{"compound": "SrY2S3", "space_group": "P-3m1", "method": "PBEsol", "N(E) within ~0.4 eV of EF [states/eV per atom]": 0.313}
{"compound": "NiCu2Al2", "space_group": "R3m", "system": "neutral Al vacancy (next to 6 Al and 6 Cu), 35-atom cell", "method": "HSE06", "N(E) within ~0.4 eV of EF [states/eV per atom]": 0.302}
{"compound": "cubic Sc4O", "space_group": "Pm-3m, #221", "system": "W_Sc defect (12-fold site), 1 in every 32 substituted", "method": "HSE06", "N(E) within ~0.4 eV of EF [states/eV per atom]": 1.066}
{"compound": "FeCo4Pd3Pt3Cu", "space_group": "Pm", "method": "HISS", "remark": "doubtful: the cell isn't fully relaxed", "N(E) within ~0.4 eV of EF [states/eV per atom]": 0.217, "spin polarization near the Fermi level [%]": -19.97, "maximum spin magnetic moment on a single atom [μB]": 3.586}
{"compound": "tetragonal BaSr2Ca3", "space_group": "P4/mmm, #123", "method": "r2SCAN", "N(E) within ~0.4 eV of EF [states/eV per atom]": 1.407}
{"compound": "triclinic Pt14BiSi20", "space_group": "P1, #1", "system": "small pair separation", "method": "r2SCAN", "N(E) within ~0.4 eV of EF [states/eV per atom]": 0.253}
{"compound": "Pt3Al", "space_group": "P4/mbm", "system": "Ca substituting for Pt (site 3 of 3), 1 in 24", "method": "MS-B86bl", "remark": "doubtful: a label or description may not fit the structure that was computed", "N(E) within ~0.4 eV of EF [states/eV per atom]": 0.455}
{"compound": "Si7C3", "space_group": "I-4m2", "system": "neutral C vacancy (site 2 of 2), 50-atom cell", "method": "mBEEF", "N(E) within ~0.4 eV of EF [states/eV per atom]": 0.137}